CrAl3C3 (space group No. 194), compare: mixture / GGA-PBEsol / Eg (PBEsol): 0.63 eV
IrPd2Al2Bi (space group No. 129), compare: mixture / GGA-PBEsol / Eg (PBEsol): 0.00 eV
Ba3Cu4Si2 (space group No. 65), compare: mixture / GGA-PBEsol / Eg (PBEsol): 0.00 eV
CsTa3Si6N12 (space group No. 189), compare: mixture / GGA-PBEsol / Eg (PBEsol): 0.00 eV